According to r2SCAN, wurtzite-derived Zn2PN3 has a formation energy of -0.5 eV per atom.
At the r2SCAN level, Cs2RbScF6 (cesium rubidium scandium fluoride) (Fm-3m) shows a formation energy of -3.6 eV per atom.
According to r2SCAN, Mo3Mn3C (molybdenum manganese carbide) (Fd-3m) has a formation energy of 0.0 eV per atom.
According to r2SCAN, kesterite Ag2ZnGeS4 (I-4) has a formation energy of -0.5 eV per atom. In the lab, Ag2ZnGeS4 (phase not stated) shows a formation enthalpy of -448.9 kJ/mol (298.15 K, from equilibrium with GeS, Ge and ZnS, extrapolated from about 500 K, EMF of galvanic cells).